Calculated properties

Compound, Space group, System, Method, Remark, Energy of formation [eV]
Ga1 Pd9 Ta2, P4/mmm, "v_Pd (q = 0) (site 4 of 4), 24-site supercell, all Δμ = 0 relative to the elemental phases", SOGGA, doubtful: it includes the strain energy of another functional's geometry, 2.39